DFT results

Calculations on rhombohedral Sc2Pd2Sn (No. 166) with r2SCAN meta-GGA yield a DOS at the Fermi level (SOC included) of 0.19 per eV per atom.